compound & space group & case & theory & remark & conduction band minimum below the vacuum level [eV] \\
\hline
Cd2HgO3 & Imm2 & (010) surface, 10.8 Å film & HLE17 & - & 6.2 \\
Tl2Cu2HfSe4 & C2/m & (010) surface, 7.7 Å film & GGA-PBEsol & - & 4.1 \\
tetragonal LiCl & #136 & (001) facet, 11.8 Å thick film & r2SCAN+D4 & - & 1.2 \\
monoclinic GaNaAs & #12 & (001) facet, 21.3 Å thick film & vdW-DF-C09 & - & 2.3 \\
InGaNAs & Pmc21 & (110) surface, 13.2 Å film & N12 & - & 4.4 \\
rhombohedral Al4CdSb4S & #160 & (11-20) facet, 6.5 Å thick film & r²SCAN & - & 4.6 \\
trigonal Ac2SiBr2 & #164 & 2D sheet, number of layers: 1 & r2SCAN+D3(BJ)-ATM & - & 4.0 \\
rhombohedral Al4InP3Sb2 & #160 & (11-20) facet, 8.2 Å thick film & r²SCAN & - & 4.1 \\
monoclinic SnSr2O2S2 & #12 & (010) facet, 9.5 Å thick film & r²SCAN & - & 1.7 \\
delta-Mn2GeO4 & - & (010) facet, 4.6 Å thick film & r2SCAN+rVV10 & not the ground state & 3.6 \\
MgCd3HgTe5 & Cm & (010) surface, 6.9 Å film & WC & - & 3.8 \\
ThRhSb & F-43m & (110) surface, 4.7 Å film & GGA-PBEsol & - & 3.1 \\